Computed values

Q: What does HSE06 give for Mg2N3Ta in Cmc2_1, orthorhombic?
A: The volume is 13.2 Å³/atom.